When As_Ni^0 (site 1 of 2) in Zr2TiPd2Ni2As4 (space group P1) (pure-element reservoirs, 33-atom supercell) is calculated with HSE06 (remark: doubtful: it includes the strain energy of another functional's geometry), the formation enthalpy is 3.1 eV.